First-principles data

- Mg2Zn2Se3Te (space group Cm), (010) surface, 6.3 Å film: r²SCAN electron affinity 3.2 eV
- cubic Rb3Bi(110) slab, film 6.3 angstroms in thickness: AM05 electron affinity 0.8 eV